{"compound": "Mn3Li3O8", "space_group": "P4332, cubic", "method": "DFT-r2SCAN", "max. atomic moment [μB]": 2.32, "μ_0M_s [T]": 0.71, "energetic preference for ferromagnetism over the lowest-lying alternative ordering [meV per magnetic atom]": 28}
{"compound": "V3CrC4", "space_group": "Pm-3m", "method": "DFT-r2SCAN", "max. atomic moment [μB]": 1.88, "μ_0M_s [T]": 0.30, "modulus of the electron spin polarization P(EF) [%]": 32, "energetic preference for ferromagnetism over the lowest-lying alternative ordering [meV per magnetic atom]": 64}